K2Be3Te4 in C222, no. 21 / r2SCAN+rVV10 / density: 4.23 g/cm³ / energy above competing phases: 43 meV/atom / cohesive energy: 3.30 eV/atom
monoclinic gallium(III) sulfide in Cc, no. 9 / r2SCAN / density: 3.56 g/cm³ / cohesive energy: 3.72 eV/atom; vs observed: density 3.65 g/cm³ (298 K), cohesive energy 3.92 eV per atom (heats of formation)